DFT results

MoNiP (Pnma), (110) surface, 9.2 Å film / HSEsol / density of states within about 0.2 eV of the Fermi energy 0.421 states/eV per atom
CuNi2Zr (100) surface (I4/mmm, tetragonal), 3.8 Å thin film / PBEsol / density of states within about 0.2 eV of the Fermi energy 1.137 states/eV per atom
Pt2YCa (110) surface (Fm-3m, cubic), 4.9 Å thin film / r2SCAN (remark: doubtful) / density of states within about 0.2 eV of the Fermi energy 0.667 states/eV per atom
Zr2Pd2Au (Cmcm) / BEEF-vdW / density of states within about 0.2 eV of the Fermi energy 0.716 states/eV per atom
Ga2PtLa, film, in (001) orientation,, thickness ≈ 9 Å, indices referred to the ordered cell, In substituted for the outermost Ga / r2SCAN / density of states within about 0.2 eV of the Fermi energy 0.708 states/eV per atom
CoY3Te (010) surface (P2_1/m, monoclinic), 3.9 Å thin film / HISS+SOC / density of states within about 0.2 eV of the Fermi energy 0.611 states/eV per atom
CuNiCo4 (11-20) surface (P3m1, trigonal), 4.9 Å thin film / SOGGA / density of states within about 0.2 eV of the Fermi energy 1.247 states/eV per atom / spin polarisation of the electronic states near the Fermi level -72.58 % / largest local magnetic moment (spin contribution) 1.875 μB
W6Ta (10-10) surface (R-3, rhombohedral), 6.8 Å thin film / r2SCAN / density of states within about 0.2 eV of the Fermi energy 0.812 states/eV per atom
Y6AsSe5 (C2/m), (010) surface, 18.1 Å film / WC / density of states within about 0.2 eV of the Fermi energy 0.445 states/eV per atom
TiZr2N (11-20) surface (P6_3/mmc, hexagonal), 7.9 Å thin film / PBEsol / density of states within about 0.2 eV of the Fermi energy 1.059 states/eV per atom
Ti4TaAl5 (P4/mmm), (110) surface, 5.9 Å film / r2SCAN / density of states within about 0.2 eV of the Fermi energy 0.969 states/eV per atom
iridium monoboride (11-20) surface (P-6m2, hexagonal), 10.6 Å thin film / PBEsol / density of states within about 0.2 eV of the Fermi energy 0.460 states/eV per atom
GaAu5Sr (100) surface (I-4m2, tetragonal), 7.1 Å thin film / LDA / density of states within about 0.2 eV of the Fermi energy 0.306 states/eV per atom
Cu2MoBr6 (R-3) / r2SCAN+rVV10 / density of states within about 0.2 eV of the Fermi energy 0.564 states/eV per atom / spin polarisation of the electronic states near the Fermi level 98.64 % / largest local magnetic moment (spin contribution) 1.986 μB
GaScY (100) surface (P4/nmm, tetragonal), 8.5 Å thin film / HSE06 / density of states within about 0.2 eV of the Fermi energy 0.784 states/eV per atom
MnBSi (010) surface (P2_1/m, monoclinic), 4.3 Å thin film / PBEsol / density of states within about 0.2 eV of the Fermi energy 0.496 states/eV per atom / spin polarisation of the electronic states near the Fermi level -68.88 % / largest local magnetic moment (spin contribution) 2.149 μB
InGeTe2 (11-20) surface (R-3m, rhombohedral), 8.5 Å thin film / PBEsol / density of states within about 0.2 eV of the Fermi energy 0.236 states/eV per atom
RuNbGe (11-20) surface (P-6m2, hexagonal), 10.6 Å thin film / MGGAC / density of states within about 0.2 eV of the Fermi energy 0.715 states/eV per atom
AlGa4Ni5 (P4/mmm, tetragonal) / PBEsol / density of states within about 0.2 eV of the Fermi energy 0.410 states/eV per atom
AuPtLaSi2 (100) surface (P4/nmm, tetragonal), 12.9 Å thin film / AM05 / density of states within about 0.2 eV of the Fermi energy 0.484 states/eV per atom
Ir2Ta, film, in (010) orientation,, roughly 12 Å in thickness, outermost Ir sites occupied by Au / vdW-DF2 / density of states within about 0.2 eV of the Fermi energy 0.622 states/eV per atom
PdHf2H2 (I4/mmm, tetragonal) / HSE06 / density of states within about 0.2 eV of the Fermi energy 0.583 states/eV per atom
MoV6 (11-20) surface (R-3, rhombohedral), 5.6 Å thin film / r2SCAN+SOC / density of states within about 0.2 eV of the Fermi energy 1.480 states/eV per atom
FeTi2 (110) surface (I4/mmm, tetragonal), 10.4 Å thin film / r2SCAN / density of states within about 0.2 eV of the Fermi energy 0.836 states/eV per atom